RPBE//rev-vdW-DF2 predicts that H2 adsorbed on Mo(110) precovered with 8.9 Cl per nm² (1.12 nm² cell) (remark: the same calculation in rev-vdW-DF2 missed its lab check on clean surfaces) has an adsorption energy (negative if bound) of 0.05 eV.